According to HSE06 hybrid DFT, Mg₃CdS₄ (No. 215) has a lattice thermal conductivity along a at 300 K by the Boltzmann equation in HSE06 of 13.22 W/(m K), a lattice thermal conductivity along b at 300 K by the Boltzmann equation in HSE06 of 13.22 W/(m K), a lattice thermal conductivity along c at 300 K by the Boltzmann equation in HSE06 of 13.22 W/(m K), a free path beyond which half of the heat is carried at 300 K by the Boltzmann equation in HSE06 of 95.9 nm, a mean lattice thermal conductivity with one isotope of each element at 300 K by the Boltzmann equation in HSE06 of 13.70 W/(m K) and a share of the heat-carrying phonons' scattering that is by four-phonon collisions at 300 K by the Boltzmann equation in HSE06 of 11.0 %.